Computed values

formula	space group	theory	magnetic moment [μB/atom]
TaCo$_2$Ir intermetallic	I-4m2, tetragonal	r2SCAN	0.7
rubidium osmium oxide RbOs$_2$O$_8$	P-1, triclinic	r2SCAN+rVV10	0.1
vanadium chromium iron germanide VCrFeGe	F-43m, cubic	r2SCAN	0.2
Hf$_2$CrAl intermetallic	P4/mmm, tetragonal	r2SCAN	0.2
Y$_5$GaAl$_2$ intermetallic	I4/mcm, tetragonal	r2SCAN	0.1
CrFeCo$_2$ intermetallic	P4/mmm, tetragonal	r2SCAN	0.5
VFeIrZn	F-43m	r2SCAN	0.0
SrMnSi2O6	C2/c	r2SCAN+U	0.0